amorphous InGaZnO4 (cooled at 270 K/ps), O atom (bonded to 2 Ga and 1 Zn; 2.85 Å from the defect) at an O vacancy (charge +2; the missing O was bonded to 1 Ga and 2 Zn; nearest metals Ga at 2.0 Å, Ga at 3.0 Å, Zn at 3.0 Å, Zn at 3.0 Å and Ga at 3.1 Å) by LAK on r²SCAN geometries (remark: such values missed their lab check; a learned potential made the glass; includes a lasting rearrangement of the glass) => quadrupole coupling C_Q of ¹⁷O 4.70 MHz
amorphous mixed oxide of indium, gallium and zinc in the atomic proportions 2:1:1, O atom (bonded to 2 In, 1 Ga and 1 Zn; 2.98 Å from the defect) at an O vacancy (charge +2; the missing O was bonded to 3 In and 1 Zn; nearest metals Zn at 2.1 Å, In at 2.2 Å, In at 2.8 Å, In at 2.9 Å and Ga at 3.1 Å) by HSE06 on r²SCAN geometries (remark: such values missed their lab check; a learned potential made the glass; includes a lasting rearrangement of the glass) => quadrupole coupling C_Q of ¹⁷O 2.13 MHz
amorphous In-Ga-Zn oxide (In:Ga:Zn = 5:1:3), O atom (bonded to 1 Ga and 2 Zn; 2.59 Å from the defect) at interstitial H (charge -1; as H on metal; nearest metals Zn at 1.7 Å, In at 1.8 Å, Zn at 2.6 Å, Zn at 3.1 Å and Ga at 3.2 Å) by HSE06 on r²SCAN geometries (remark: such values missed their lab check; a learned potential made the glass; usually not the lowest form at this charge) => quadrupole coupling C_Q of ¹⁷O 3.81 MHz
amorphous mixed oxide of indium, gallium and zinc in the atomic proportions 3:1:2, O atom (bonded to 3 In and 1 Zn at 1.98 to 2.20 Å), defect-free, quenched sample 3 by r²SCAN with semicore states (remark: such values missed their lab check; a learned potential made the glass) => quadrupole coupling C_Q of ¹⁷O 1.17 MHz
amorphous mixed oxide of indium, gallium and zinc in the atomic proportions 3:1:1, O atom (bonded to 1 In, 1 Ga and 2 Zn; 2.93 Å from the defect) at an O vacancy holding one H (charge -1; as H on metal; the missing O was bonded to 2 In and 2 Zn; nearest metals Ga at 1.6 Å, In at 1.6 Å, Zn at 2.1 Å, Ga at 3.2 Å and Zn at 3.4 Å) by DFT (r2SCAN) (remark: such values missed their lab check; a learned potential made the glass; it may ionize in a larger cell; metals trap two of the electrons, and in HSE06 such forms are almost never as stable as charge +1; the sign means little, as η is near 1) => quadrupole coupling C_Q of ¹⁷O 2.56 MHz, field-gradient asymmetry η 0.94
Ga2O3 in the amorphous phase, O atom (bonded to 2 Ga; to 3 Ga without the defect; 3.13 Å from the defect) at an O vacancy (charge 0; the missing O was bonded to 3 Ga; nearest metals Ga at 1.6 Å, Ga at 1.6 Å, Ga at 1.9 Å, Ga at 3.4 Å and Ga at 3.5 Å) by LAK on r²SCAN geometries (remark: such values missed their lab check; a learned potential made the glass) => quadrupole coupling C_Q of ¹⁷O -5.21 MHz
amorphous mixed oxide of indium, gallium and zinc in the atomic proportions 1:3:6, O atom (bonded to 1 In and 3 Zn; 3.29 Å from the defect) at an O vacancy holding two H (charge +2; as one H on metal and a hydroxyl; the missing O was bonded to 1 In, 1 Ga and 1 Zn; nearest metals Ga at 2.1 Å, Zn at 2.5 Å, In at 2.7 Å, Zn at 3.3 Å and Ga at 3.5 Å) by LAK on r²SCAN geometries (remark: such values missed their lab check; a learned potential made the glass) => quadrupole coupling C_Q of ¹⁷O 2.26 MHz
amorphous mixed oxide of indium, gallium and zinc in the atomic proportions 2:2:1, O atom (bonded to 3 In and 1 Zn; to 3 In without the defect; 3.15 Å from the defect) at interstitial H (charge -1; as a hydroxyl; nearest metals Zn at 2.6 Å, In at 2.7 Å, In at 2.8 Å, In at 3.0 Å and Ga at 3.2 Å) by DFT (r2SCAN) (remark: such values missed their lab check; a learned potential made the glass; metals trap two of the electrons, and in HSE06 such forms are almost never as stable as charge +1; includes a lasting rearrangement of the glass) => quadrupole coupling C_Q of ¹⁷O -2.87 MHz, field-gradient asymmetry η 0.82